Computed values

PBEsol gives ZrWO4 (I41/amd) a bulk modulus of 287 GPa.
SevenNet-l3i5 (machine-learned potential) gives KLaFeCl6 (P312, #149) a bulk modulus of 15 GPa.
PET-OMat-S (machine-learned potential) gives MnTiVS4 (Cm) a bulk modulus of 39 GPa.
PBEsol predicts that MnCo2Pt5Ni2 (P2/m, #10) has a bulk modulus of 236 GPa.
PET-OMat-S (machine-learned potential) predicts that Ta5W4Mo (P4/mmm, #123) has a bulk modulus of 234 GPa.
MACE-MPA-0 (machine-learned potential) predicts that Sc5Pt4Mg (P4/mmm) has a bulk modulus of 85 GPa.
r2SCAN gives TiRu3 (I4/mmm, #139) (on the lattice of TiAl3) a bulk modulus of 156 GPa.
EAM (force field) gives MoAg2 (Immm, #71) a bulk modulus of 119 GPa.